Computed values

DFT-PBEsol run on La3PtCu [C2/m] finished: lowest q = 0 optical phonon frequency ν_opt (minus sign if imaginary) = 28.00 cm-1